Simulation summary

Task: estimate the r²SCAN+rVV10 result for Sn5BiSb4 (space group I4/mmm).
Answer: average net Bader charge per Sn atom 0.33 e, average net Bader charge per Bi atom -0.18 e and average net Bader charge per Sb atom -0.37 e